When vacant O site in amorphous Ga–Zn oxide (Ga:Zn = 1:5) (150-atom sample no. 1) is calculated with HSE06 (relaxed in HSE06) + transition-state theory with r2SCAN prefactors (remark: a learned potential made the glass; not checked against measurements; the highest saddle's energy is only estimated), the log10 of the defect diffusion coefficient in cm²/s at 100 °C, with the Fermi level at the CBM and trapping at charge 0 is -21.5, the log10 of the defect diffusion coefficient in cm²/s at 200 °C, with the Fermi level at the CBM and trapping at charge 0 is -17.3, the log10 of the defect diffusion coefficient in cm²/s at 300 °C, with the Fermi level at the CBM and trapping at charge 0 is -14.6 and the log10 of the defect diffusion coefficient in cm²/s at 400 °C, with the Fermi level at the CBM and trapping at charge 0 is -12.7.
When RuHCl⁺ → RuCl⁺ + H (gas phase) is calculated with ωB97M-V//ωB97X-D3(BJ) (remark: not checked against measurements), the fragmentation energy at 0 K is 2.07 eV.
When gaseous CoBr(CO)2⁻ (doublet, anion of: bromodicarbonylcobalt) is calculated with ωB97X-D3(BJ), the Hirshfeld charge on Co is -0.12 e, the Hirshfeld charge on Br is -0.45 e, the Hirshfeld charge on each CO ligand is -0.22 e, the Hirshfeld spin on Co is 1.19, the Hirshfeld spin on Br is 0.07 and the Hirshfeld spin per CO is -0.13.
We ran r²SCAN on a Ru interstitial defect (Ru_i) in ferroelectric lithium metatantalate in No. 161 and found that its shortest Ru–O separation, defect charge 0 is 2.06 angstrom.
When the Rb + Pb system (two neutral atoms in free space) (lowest electronic state found, spin-unrestricted) is calculated with scalar-relativistic r2SCAN, the expectation value of the total spin-squared operator S² at r = 1.4 Å is 0.76, the expectation value of the total spin-squared operator S² at r = 1.5 Å is 0.76, the expectation value of the total spin-squared operator S² at r = 1.6 Å is 0.76, the expectation value of the total spin-squared operator S² at r = 1.8 Å is 0.76, the expectation value of the total spin-squared operator S² at r = 2 Å is 0.75 and the expectation value of the total spin-squared operator S² at r = 2.2 Å is 0.75.
When the rutile phase of TiO2 ((100) film clamped to the lattice of SnO2, space group Pnn2, the ideal rutile cell's axes) is calculated with GGA-PBEsol (remark: not checked against measurements; the cell is polar, so this may be a frozen ferroelectric's response; undoped rutile TiO2 comes out much too soft), the ionic polarization P_ion (nominal charges) is 60.3 μC cm⁻².
We ran r²SCAN on an In atom (bonded to 5 O; 3.51 Å from the defect) at an O vacancy holding two H (charge +2; as one H on metal and a hydroxyl; the missing O was bonded to 2 In, 1 Ga and 1 Zn; nearest metals Ga at 1.9 Å, Zn at 2.4 Å, In at 2.7 Å, In at 3.0 Å and In at 3.7 Å) in amorphous In-Ga-Zn oxide (In:Ga:Zn = 3:2:1) (remark: not checked against measurements; a learned potential made the glass; without the cell's charged background, about 0.2 eV higher per unit of positive charge; with the core hole its sign may differ) and found that its In 1s binding energy shift without final-state effects, relative to the In average in the defect-free film is 0.20 eV and its initial-state indium 1s core-electron binding energy minus that of the same atom without the defect is 0.09 eV.
We ran r2SCAN+rVV10 on the reaction Si-O + H2O → Si-OH + H-O of one molecule with one Si-O bond in glassy ZrSiO4 (at one 1.64 Å bond picked as typical, with the attacked Si bonded to 4 O, and the leaving O to 1 Si and 2 Zr at angles of 113° and 132° to the bond) (remark: a learned potential made the glass; the highest of 3 saddles; the H passes by way of another atom; a higher saddle may lie on the way) and found that its computed band gap Eg at Γ for the transition structure is 4.35 eV.
We ran r2SCAN+rVV10 on rev-vdW-DF2 geometries on an ordered monolayer of C6H6O (R-OH → RO* + ½ H2, R = phenyl) on clean Cu(111) (5.21 molecules per nm², 2 per cell) (remark: not checked against measurements) and found that its reaction energy per molecule relative to the uncoated surface and gas-phase molecules (negative = favorable) is -0.60 eV and its bare-substrate work function is 4.97 eV.
We ran GGA-PBEsol on Ir in Fm-3m (in tension along [211], other stresses relaxed) (remark: the same calculation in r2SCAN missed its lab check; in r2SCAN an instability sets in before the peak) and found that its ideal tensile strength (ITS, first local maximum in true stress) is 42.8 GPa.
When the gas-phase reaction SiF4(OMe2) → SiF4 + Me2O is calculated with PBE0-D3(BJ) (remark: not checked against measurements; a ligand is only loosely held), the bond-breaking enthalpy at 298 K is 16.7 kJ mol⁻¹ and the ΔS(298 K, 1 bar) for the reaction is 125 J/(mol K).
When the H2PO4⁻-assisted reaction SiF3-OSiH3 + H2O (aq, Si-O cleavage, SiO2 cluster model) (3 further explicit waters, etchant at 1 mol/L, associative path) is calculated with ωB97M-V/SMD//B3LYP-D4 (remark: this method missed its lab check), the free energy of the pre-reaction complex with respect to the isolated reactants at 25 °C is 20.6 kJ mol⁻¹, the relative Gibbs energy of TS1 (Si-O formation, 25 °C, separated reactants taken as zero) is 30.1 kJ mol⁻¹, the Gibbs free energy of the first intermediate (adduct) relative to the separated reactants at 25 °C is 3.7 kJ mol⁻¹, the ΔG of the second intermediate vs. separated reactants (adduct, 25 °C) is -15.1 kJ mol⁻¹, the relative free energy ΔG of the adduct INT3 at 25 °C with the separated reactants as reference is 14.5 kJ mol⁻¹ and the Gibbs free energy of the fourth transition state (Si-O bond cleavage) relative to the separated reactants at 25 °C is 32.8 kJ mol⁻¹.
When the reaction Mo(CH3)Cl* → MoCl* + CH3* on Mo(321) is calculated with rev-vdW-DF2 (remark: this method puts whole depositions too far uphill), the reaction energy E_rxn, non-interacting separate adsorbates is -0.39 eV.
We ran HISS on Cl occupying the oxygen site in amorphous 3:1:1 In-Ga-Zn oxide (at an O site originally bonded to Ga at 1.85 Å, Ga at 1.95 Å, In at 2.16 Å) (remark: a learned potential made the glass; not checked against measurements; one site in one model) and found that its E_CBM - E(1+/1-) is -1.41 eV.
We ran r2SCAN+rVV10 on a free-standing HfO2 slab (parent phase: polar orthorhombic Pca21, orientation: (011), cation layers: 8) (polar axis c, with 5 H2O taken up on each face per 37 Å² cell) (remark: not checked against measurements) and found that its layer-averaged bond length for cation layer 7 (layer 1 at the positive polar face) is 2.120 angstrom and its layer-averaged bond length for cation layer 8 (layer 1 at the positive polar face) is 2.115 angstrom.
We ran CCSD(T)//ωB97X-D3(BJ) on the gas-phase ion-pair formation e⁻ + SiH2F2 → SiH2F⁺ + F⁻ + e⁻ (remark: not checked against measurements) and found that its thermochemical threshold at 0 K is 11.56 eV.
When a dangling bond on an As atom back-bonded to one As, one Ga and one In, near the interface between Al2O3 and In0.5Ga0.5As(001) terminated by As (1.4 Å into the In0.5Ga0.5As from interface 2, the lower As-terminated (001) face of In0.5Ga0.5As against Al2O3, total charge 0, reaction: among the atoms of As• + H2O, a step that breaks O-H and forms As-H) is calculated with r2SCAN+rVV10 + transition-state theory with a kT/h prefactor (remark: one path at one site in one model; a more direct path may be much lower; not checked against measurements), the base-10 logarithm of the reverse rate constant (s⁻¹) including zero-point energy at 125 °C is 9.9 and the base-10 logarithm of the reverse rate constant (s⁻¹) including zero-point energy at 400 °C is 11.4.
We ran rev-vdW-DF2 on an ordered monolayer of the carboxylic acid C13H26O2 (R-COOH → RCOO* + H*, R = dodecyl, H* on a surface anion) on bare m-WO3(001) surface (3.69 molecules per nm², 2 per cell) (remark: not checked against measurements; protons moved, so the layer isn't quite the equation's product) and found that its reaction energy per molecule relative to the uncoated surface and gas-phase molecules (negative = favorable) is -2.22 eV and its monolayer formation energy per unit area from the uncoated surface and the gas (negative if favourable) is -8.2 eV/nm².
We ran DD-RSH-CAM on Ru on Y's site in YAG (Y3Al5O12) in Ia-3d and found that its shortest Ru–O separation, defect charge 0 is 2.09 angstrom, its ruthenium displacement from the lattice site in the 0 charge state is 0.08 angstrom, its shortest Ru–O separation, defect charge -1 is 2.34 angstrom, its ruthenium displacement from the lattice site in the -1 charge state is 0.01 angstrom, its shortest Ru–O separation, defect charge -2 is 2.09 angstrom and its ruthenium displacement from the lattice site in the -2 charge state is 0.97 angstrom.
We ran r²SCAN on an O atom (bonded to 2 In and 1 Zn; 2.75 Å from the defect) at an O vacancy (charge +2; the missing O was bonded to 1 Ga and 2 Zn; nearest metals Zn at 2.0 Å, Ga at 2.1 Å, Zn at 2.3 Å, In at 3.5 Å and Ga at 3.6 Å) in amorphous In-Ga-Zn-O (In:Ga:Zn = 4:2:3) (remark: not checked against measurements; a learned potential made the glass; without the cell's charged background, about 0.2 eV higher per unit of positive charge; with the core hole its sign may differ) and found that its O 1s binding energy shift without final-state effects, relative to the O average in the defect-free film is -0.34 eV and its initial-state oxygen 1s core-electron binding energy minus that of the same atom without the defect is 0.32 eV.
We ran r2SCAN+rVV10 on a freestanding (-101)-oriented monoclinic ZrO2 (P21/c) thin film with a thickness of 8 cation layers (with 1 H2O taken up on each face per 35 Å² cell) (remark: not checked against measurements) and found that its total energy referenced to the bulk monoclinic (P21/c) crystal and isolated H2O molecules at T = 0 K is 239.9 meV per cation.
When a H interstitial defect (H_i) in h-boron nitride (at the measured lattice, charge 0, spin 1/2, about C3v symmetry, nucleus: B with 3 N at 1.44 to 1.45 Å, 2.94 Å from the atom with the most spin, mean of 6 alike) is calculated with r2SCAN on HSE06 geometries (remark: this charge is never the stable one; in a test radical the isotropic part was over 25% off the all-electron value), the isotropic hyperfine parameter a for ¹¹B is -4.59 MHz and the axial part b of the boron-11 hyperfine tensor (where A∥ = a + 2b) is 0.64 MHz.
We ran ωB97X-D3(BJ) on gaseous PdS⁻ (doublet, anion of: palladium monosulfide) and found that its energy of zero-point vibrations is 0.025 eV and its ω_harm is 397 cm-1.
When a Zn atom (bonded to 4 O at 1.89 to 2.05 Å) in amorphous In-Ga-Zn-O (In:Ga:Zn = 2:1:1) (defect-free, quenched sample 3) is calculated with r2SCAN with semicore states (remark: such values missed their lab check; a learned potential made the glass), the ⁶⁷Zn quadrupolar coupling constant C_Q is -11.7 MHz.
When an O atom (bonded to 2 Ga at 1.91 to 1.93 Å and 1 Zn at 1.98 Å; 4.2 Å into the amorphous InGa3Zn2O8 from the interface) in a stack of amorphous InGa3Zn2O8 with an amorphous Al2O3 overlayer is calculated with r2SCAN ΔSCF on HSE06 geometries (remark: atoms' shifts narrowly missed their lab check; one small model of the interface), the oxygen 1s binding energy minus its average over the interior of the amorphous InGa3Zn2O8 layer is 0.78 eV.
When hexagonal MoTe2 (2H, P63/mmc) with 12.5% Ta occupancy of the Mo site (1.6×10²¹ Ta atoms/cm³) (bulk layered crystal, periodic array of neutral dopants, at the undoped r2SCAN+rVV10 lattice, no spin-orbit coupling) is calculated with LAK on r2SCAN+rVV10 geometries (remark: not checked against measurements), the Ta character at the bottom of the conduction band is 2.8 % and the conduction-band-edge spin splitting ΔEc (minority − majority) is 0.018 eV.
We ran LAK on r2SCAN geometries on an O atom (bonded to 2 In, 1 Ga and 1 Zn; 2.85 Å from the defect) at interstitial H (charge -1; as H on metal; nearest metals Ga at 1.8 Å, In at 2.0 Å, In at 2.7 Å, In at 3.0 Å and Ga at 3.0 Å) in amorphous In-Ga-Zn-O (In:Ga:Zn = 2:2:1) (remark: such values missed their lab check; a learned potential made the glass; usually not the lowest form at this charge) and found that its electric quadrupole coupling constant C_Q of the O-17 nucleus is 3.81 MHz.
We ran ωB97M-V/SMD//B3LYP-D4 on the intermediate in the aqueous cleavage of the Si-C bond of Si(OH)3-CH2Cl (a cluster model of a low-k film, as made or after a plasma) by OH⁻ (3 further explicit waters, etchant at 1 mol/L, associative path; at this point: adduct) and found that its Wiberg bond index of the Si–C bond to the leaving group is 0.64, its IAO charge on the central Si atom is 1.77 e and its IAO partial charge of the leaving carbon atom is -0.69 e.
We ran rev-vdW-DF2 on r2SCAN+rVV10 geometries on the reaction Si-CH3 + NH3 → Si-NH2 + CH4 of one molecule with one Si-CH3 bond in carbon-doped oxide (SiCOH) with one CH3 per Si (amorphous Si22C22O33H66 model) (at one 1.84 Å bond picked for a low transition state, with the attacked Si bonded to 3 O and 1 C, and the leaving C to 3 H and 1 Si at angles of 110°, 111° and 113° to the bond) (remark: barely checked against measurements; the glass is a bond-switching model; probably about 0.2 eV too low, to judge by coupled cluster on molecules) and found that its reaction barrier measured from the free molecule and the empty glass is 1.94 eV and its transition-state energy above the molecule's lowest state beside the bond is 2.02 eV.
We ran LDA on wurtzite AlN with Sr on 12.5% of the cation sites and Sn on 12.5% of the cation sites (stress-free, one quasi-random Al36Sr6Sn6N48 cell, single domain) (remark: not checked against measurements) and found that its piezoelectric stress coefficient e33 is 1.25 C/m², its piezoelectric stress coefficient e31 is -0.57 C/m², its piezoelectric stress coefficient e15 is -0.41 C/m² and its effective piezoelectric stress coefficient e31,f of a clamped film is -1.02 C/m².
When an O atom (bonded to 4 In; 2.51 Å from the defect) at interstitial H (charge +1; as a hydroxyl; nearest metals In at 2.6 Å, In at 2.7 Å, In at 2.8 Å, In at 2.9 Å and In at 3.0 Å) in amorphous indium gallium oxide with an atomic In:Ga ratio of 3:1 is calculated with LAK on r2SCAN geometries (remark: such values missed their lab check; a learned potential made the glass; includes a lasting rearrangement of the glass), the electric quadrupole coupling constant C_Q of the O-17 nucleus is 2.33 MHz.
When the Li + Hg system (two neutral atoms in free space) (lowest electronic state found, head-on collision, by centre-of-mass energy) is calculated with scalar-relativistic ωB97M-V (remark: not checked against measurements), the minimum approach distance at an energy of 1 eV is 2.006 angstrom, the minimum approach distance at an energy of 3 eV is 1.713 angstrom, the minimum approach distance at an energy of 10 eV is 1.358 angstrom, the minimum approach distance at an energy of 30 eV is 1.064 angstrom, the minimum approach distance at an energy of 100 eV is 0.780 angstrom and the minimum approach distance at an energy of 300 eV is 0.554 angstrom.